* amorphous InGaZnO4 (cooled at 3 K/ps), O atom (bonded to 2 Ga and 1 Zn; 3.41 Å from the defect) at an O vacancy holding one H (charge +1; as H on metal; the missing O was bonded to 2 In, 1 Ga and 1 Zn; nearest metals In at 2.1 Å, Zn at 2.2 Å, Ga at 2.2 Å, In at 2.8 Å and Ga at 3.3 Å): LAK on r2SCAN geometries (remark: such values missed their lab check; a learned potential made the glass; includes a lasting rearrangement of the glass) ¹⁷O quadrupolar coupling constant C_Q -4.84 MHz
* amorphous Ga-Zn mixed oxide with a molar Ga-to-Zn ratio of 1:1, O atom (bonded to 2 Ga and 1 Zn; 2.86 Å from the defect) at an O vacancy holding one H (charge -1; as H on metal; the missing O was bonded to 2 Ga and 2 Zn; nearest metals Ga at 1.5 Å, Ga at 1.6 Å, Zn at 1.9 Å, Zn at 2.4 Å and Zn at 2.9 Å): r²SCAN (remark: such values missed their lab check; a learned potential made the glass; metals trap two of the electrons, and in HSE06 such forms are almost never as stable as charge +1) ¹⁷O quadrupolar coupling constant C_Q 4.59 MHz, electric-field-gradient (EFG) asymmetry η 0.27
* amorphous In-Ga-Zn-O (In:Ga:Zn = 3:1:1), O atom (bonded to 2 In and 1 Ga at 1.86 to 2.20 Å), pristine, quenched model 2: r2SCAN with semicore states (remark: such values missed their lab check; a learned potential made the glass) ¹⁷O quadrupolar coupling constant C_Q 5.00 MHz
* amorphous In-Ga-Zn-O (In:Ga:Zn = 1:3:6), O atom (bonded to 1 Ga and 2 Zn; to 1 Ga and 3 Zn without the defect; 3.33 Å from the defect) at an O vacancy (charge +2; the missing O was bonded to 1 Ga and 3 Zn; nearest metals Zn at 2.0 Å, Zn at 2.5 Å, Zn at 2.7 Å, Ga at 2.8 Å and Ga at 3.1 Å): LAK on r2SCAN geometries (remark: such values missed their lab check; a learned potential made the glass; includes a lasting rearrangement of the glass) ¹⁷O quadrupolar coupling constant C_Q 4.21 MHz
* amorphous In-Ga-Zn oxide (In:Ga:Zn = 2:1:2), O atom (bonded to 1 In and 3 Zn at 1.98 to 2.11 Å), defect-free, quenched sample 4: HSE06 on r2SCAN geometries (remark: such values missed their lab check; a learned potential made the glass) ¹⁷O quadrupolar coupling constant C_Q -4.14 MHz
* amorphous In-Ga-Zn-O (In:Ga:Zn = 2:1:1), O atom (bonded to 3 In and 1 Zn at 1.96 to 2.30 Å), pristine, quenched model 4: HSE06 on r2SCAN geometries (remark: such values missed their lab check; a learned potential made the glass) ¹⁷O quadrupolar coupling constant C_Q -2.42 MHz
* amorphous Ga-Zn oxide (Ga:Zn = 5:1), O atom (bonded to 3 Ga at 1.87 to 1.96 Å), defect-free, quenched sample 1: r²SCAN (remark: such values missed their lab check; a learned potential made the glass) ¹⁷O quadrupolar coupling constant C_Q 5.41 MHz, electric-field-gradient (EFG) asymmetry η 0.18
* amorphous In-Ga-Zn-O (In:Ga:Zn = 2:2:1), O atom (bonded to 3 In and 1 Zn; 2.92 Å from the defect) at interstitial H (charge -1; as H on metal; nearest metals Ga at 1.8 Å, In at 1.9 Å, Ga at 2.8 Å, In at 3.1 Å and In at 3.3 Å): HSE06 on r2SCAN geometries (remark: such values missed their lab check; a learned potential made the glass; usually not the lowest form at this charge; the sign means little, as η is near 1) ¹⁷O quadrupolar coupling constant C_Q -2.83 MHz
* amorphous In-Ga-Zn-O (In:Ga:Zn = 3:1:2), O atom (neighbours Ga at 1.83 Å (which has 4 O), Ga at 2.02 Å (4 O), Zn at 2.12 Å (4 O), In at 2.14 Å (5 O); 1.69 Å from the defect) at an O vacancy (charge +2; the missing O was bonded to 1 In, 1 Ga and 2 Zn; nearest metals Ga at 1.9 Å, In at 2.4 Å, Zn at 2.4 Å, Zn at 2.9 Å and Zn at 3.0 Å): LAK on r2SCAN geometries (remark: such values missed their lab check; a learned potential made the glass; includes a lasting rearrangement of the glass; the sign means little, as η is near 1) ¹⁷O quadrupolar coupling constant C_Q -2.61 MHz, electric-field-gradient (EFG) asymmetry η 0.76
* amorphous In-Zn oxide (In:Zn = 1:1), O atom (bonded to 3 In and 1 Zn; 3.13 Å from the defect) (the higher in coupling of 2 such) at an O vacancy (charge 0; the missing O was bonded to 2 In and 3 Zn; nearest metals Zn at 1.7 Å, In at 2.0 Å, Zn at 2.2 Å, Zn at 2.6 Å and In at 2.6 Å): LAK on r2SCAN geometries (remark: such values missed their lab check; a learned potential made the glass) ¹⁷O quadrupolar coupling constant C_Q -1.71 MHz
* amorphous In-Ga-Zn-O (In:Ga:Zn = 1:2:1), O atom (bonded to 1 In, 2 Ga and 1 Zn; 2.88 Å from the defect) at interstitial H (charge -1; as H on metal; nearest metals Ga at 1.5 Å, Ga at 2.7 Å, In at 2.8 Å, Ga at 3.0 Å and Ga at 3.0 Å): LAK on r2SCAN geometries (remark: such values missed their lab check; a learned potential made the glass; usually not the lowest form at this charge; includes a lasting rearrangement of the glass; the sign means little, as η is near 1) ¹⁷O quadrupolar coupling constant C_Q -2.05 MHz
* amorphous In-Ga-Zn-O (In:Ga:Zn = 4:2:3), O atom (bonded to 4 In; 3.35 Å from the defect) at an O vacancy holding one H (charge -1; as H on metal; the missing O was bonded to 2 In and 2 Zn; nearest metals Zn at 1.8 Å, Zn at 1.9 Å, In at 2.1 Å, In at 2.5 Å and Zn at 3.6 Å): HSE06 on r2SCAN geometries (remark: such values missed their lab check; a learned potential made the glass; it may ionize in a larger cell; metals trap two of the electrons, and in HSE06 such forms are almost never as stable as charge +1) ¹⁷O quadrupolar coupling constant C_Q 3.21 MHz
* am-Ga₂O₃, O atom (bonded to 3 Ga; 2.66 Å from the defect) at an O vacancy (charge +2; the missing O was bonded to 3 Ga; nearest metals Ga at 1.8 Å, Ga at 2.2 Å, Ga at 2.4 Å, Ga at 2.4 Å and Ga at 3.2 Å): HSE06 on r2SCAN geometries (remark: such values missed their lab check; a learned potential made the glass; includes a lasting rearrangement of the glass) ¹⁷O quadrupolar coupling constant C_Q 6.04 MHz
* amorphous In-Ga-Zn-O (In:Ga:Zn = 3:2:1), O atom (bonded to 3 In and 1 Zn; 3.39 Å from the defect) at an O vacancy holding one H (charge +1; as H on metal; the missing O was bonded to 2 In and 2 Ga; nearest metals Ga at 2.1 Å, In at 2.2 Å, In at 2.2 Å, Ga at 2.4 Å and In at 3.5 Å): HSE06 on r2SCAN geometries (remark: such values missed their lab check; a learned potential made the glass) ¹⁷O quadrupolar coupling constant C_Q 3.97 MHz